Computed values

formula  symmetry  theory  result
Ba3CrPu2O9  No. 156  r2SCAN+U  Pu 5f orbital occupancy per atom 4.8; normalized first moment of the occupied Pu 5f projected density of states about the VBM -1.67 eV; O 2p orbital occupancy per atom 4.9; normalized first moment of the occupied O 2p projected density of states about the VBM -2.66 eV
Y2Cu2Ag  No. 127  DFT-r2SCAN  plasma frequency 4.09 eV; Fermi-surface rms average of vF 3.97 ×10⁵ m/s; resistivity–mean free path product (ρλ) 13.6 ×10⁻¹⁶ Ω m²; minimum unscreened plasma frequency 4.01 eV; largest principal plasma frequency 4.24 eV; product of resistivity and electron mean free path along the most favourable axis 11.3 ×10⁻¹⁶ Ω m²